First-principles data

C2SF6 (space group P21/m) / r²SCAN / r2SCAN electronic dielectric constant 2.10
lanthanum neodymium tantalum oxide (LaNd2TaO7) (space group Pnma, No. 62) / HSE06 / E_f -3.5 eV/atom
ScIn2Te4 (space group Cmmm) / r²SCAN / bulk modulus B0 37 GPa
Be2SiS2Cl4 (space group Ibam, No. 72) / r²SCAN / modulus of rigidity 5 GPa / Young's modulus 14 GPa